Task: estimate the DFT (PBE) result for FeO4Ta [P21/c].
Answer: cell volume per atom 11.4 Å3/atom

Q: What does PET-OMAD-S (machine-learned potential) give for RbSrLaTeO6 [F-43m] (+1.6% biaxial strain in the (111) plane, other dimensions held) (remark: doubtful: the cells may differ in a second way, such as a distortion that only some of them made, so their differences needn't come from the stated change)?
A: The strain energy per atom is -8.192 meV/atom and the direction-averaged in-plane stress σip (positive for tension) is 1.838 GPa.